- amorphous InGaZnO4 quenched at 3 K/ps, Ga atom (bonded to 4 O; 3.74 Å from the defect) at an O vacancy holding one H (charge +1; as H on metal; the missing O was bonded to 3 In; nearest metals In at 2.1 Å, In at 2.1 Å, In at 2.2 Å, Zn at 2.9 Å and Ga at 3.4 Å): DFT-r2SCAN (remark: such values missed their lab check; a learned potential made the glass) ⁷¹Ga C_Q 24.7 MHz, quadrupolar asymmetry 0.19